First-principles data

| formula | space group | system | method | remark | result |
|---|---|---|---|---|---|
| changchengite (IrBiS) | - | - | DFT-r2SCAN | - | V/N 19.7 Å³/atom |
| Zr$_2$SnS$_5$Se | P3m1 | under an applied pressure of 1 GPa | DFT (LDA) | - | calculated band gap E$_g$ 0.31 eV |
| BeZn$_2$Se$_2$Te | P3m1 | - | DFT-PBEsol | - | low-frequency dielectric constant 9.8 |
| Ni$_4$TeS$_3$ | Pm | - | rVV10 | - | DOS near E$_F$ (about ±0.2 eV) 0.795 states/eV per atom |
| MgSc$_2$Ti | P4/mmm | - | MACE-MPA-0 (machine-learned potential) | doubtful: it relaxed to a cell whose proportions differ from the given one's by over 8% | ΔH$_f$ 0.00 eV atom⁻¹ |
| In4NSb3 | P3m1 | - | PET-MAD-S 1.6 (machine-learned potential) | without LO-TO splitting | maximum zone-center phonon frequency (no LO-TO splitting) 520 cm^-1 |
| MoMnFeAl | P4mm | +3.6% biaxial strain in the (100) plane, other dimensions held | DFT-HSE06 | - | calculated band gap E$_g$ 0.00 eV |
| BaSrCaF$_6$ | Imm2 | - | PET-MAD-S 1.6 (machine-learned potential) | - | ΔH$_f$ -4.22 eV atom⁻¹ |
| GaAl$_3$P$_3$Sb | P3m1 | - | DFT-HSE06 | - | incompressibility 78 GPa |
| HfNi$_6$Al | P4/mmm | - | DFT-HSE06 | - | calculated band gap E$_g$ 0.00 eV |
| Sr$_2$LaTaO$_6$ | R$\bar{3}$ | - | DFT-PBEsol | - | isotropic shear modulus μ (Hill approximation) 48.79 GPa; Hill Young's modulus E$_H$ 129.8 GPa; single-crystal elastic constant C11 230.6 GPa; single-crystal elastic constant C12 112.9 GPa; single-crystal elastic constant C13 73.71 GPa |
| LaCuSi | I$\bar{4}$m2 | - | DFT-r2SCAN | - | basal-plane ρ$_e$-ph at 300 K 87.29 μΩ cm; ρ$_c$ (phonon-limited, 300 K) 101.5 μΩ cm; EPC constant λ 0.492; electron mean free path at 300 K 2.732 nm |
| Ba2SeF2 | I4/mmm | - | DFT-PBEsol | without LO-TO splitting | maximum zone-center phonon frequency (no LO-TO splitting) 267 cm^-1 |
| Zr$_2$N$_2$O | I4/mmm | - | DFT-r2SCAN | - | incompressibility 157 GPa |
| MgAs$_2$ | I4$_1$22 | - | DFT-r2SCAN | - | harmonic average of the effective mass of holes over crystal directions 0.325 mₑ; isotropic shear modulus μ (Hill approximation) 20.59 GPa; Hill Young's modulus E$_H$ 53.29 GPa; single-crystal elastic constant C11 52.66 GPa; single-crystal elastic constant C12 39.38 GPa |
| ScAlN2 | P-4m2 | +2% biaxial strain in the (110) plane, other dimensions held | DFT-r2SCAN | - | avg. NN distance r$_{NN}$ 1.997 angstrom; shortest bond length from Sc to its first coordination sphere 2.109 angstrom; longest center-to-vertex distance in the Sc coordination polyhedron 2.109 angstrom |
| CaCu$_2$P$_2$ | I4/mmm | - | DFT (LDA) | - | DOS near E$_F$ (about ±0.2 eV) 0.330 states/eV per atom |
| zinc-blende ZnSe | F$\bar{4}$3m | +1.5% uniaxial deformation along [110] | LDA+U | - | elastic strain energy 1.165 meV/atom; uniaxial stress (+ tensile, − compressive) 1.248 GPa |
| Ga4NP2As | Cm | +2.4% biaxial strain in the (001) plane | BEEF-vdW | - | wavenumber of the lowest-lying optical phonon at the Brillouin zone centre (negative if imaginary) 63.54 cm^-1 |
| Rb$_4$LiI$_5$ | R$\bar{3}$m | - | MACE-MPA-0 (machine-learned potential) | - | V/N 46.0 Å³/atom |
| Ru$_6$GeSi$_2$ | P$\bar{6}$2m | - | WC | - | DOS near E$_F$ (about ±0.2 eV) 0.975 states/eV per atom |
| Cs2GeF2Cl4 | I4/mmm | - | DFT-PBEsol | - | orientationally averaged electronic relative permittivity ε$_r$,∞ 2.619; isotropically averaged refractive index n(λ → ∞) 1.618 |
| MgNbAl$_4$ | F$\bar{4}$3m | - | MACE-MPA-0 (machine-learned potential) | without LO-TO splitting | maximum zone-center phonon frequency (no LO-TO splitting) 370 cm^-1 |
| Nb$_2$ZnC | P6$_3$/mmc | - | PET-OMat-S (machine-learned potential) | - | wavenumber of the lowest-lying optical phonon at the Brillouin zone centre (negative if imaginary) 58.72 cm^-1 |